First-principles data

## NaLiHgSiSe4 (I-4)
rMS-RPBEl results
E_form: -0.66 eV per atom

## PtAu (P4/nmm)
RPA@r2SCAN results
E_form: 0.02 eV per atom

## CdMg5S4Te2 (P3m1)
DFT (r2SCAN) results
E_form: -1.28 eV per atom

## GaAg3 (P-6m2)
DFT (r2SCAN) results
E_form: 0.00 eV per atom

## FeSbS (Pmn21)
DFT-PBEsol results
E_form: -0.39 eV per atom

## BaLi2Te2 (I4/mmm)
DFT (LDA) results
E_form: -1.33 eV per atom

## K2Li4PSb (Pmm2)
DFT (r2SCAN) results
E_form: -0.67 eV per atom

## KBiNb2O6 (P4mm)
DFT (LDA) results
remark: doubtful: it includes the strain energy of another functional's geometry
E_form: -2.47 eV per atom

## Ti3NiPd2Ge3 (Amm2)
r2SCAN+rVV10 results
E_form: -0.72 eV per atom

## Mg3ZrIr4 (Im-3m)
DFT-PBEsol results
E_form: -0.48 eV per atom

## Sr3ZnO4 (Cmmm)
DFT (LDA) results
remark: doubtful: it includes the strain energy of another functional's geometry
E_form: -2.53 eV per atom

## Ta4GeSiN2 (P-6m2)
DFT-PBEsol results
E_form: -0.69 eV per atom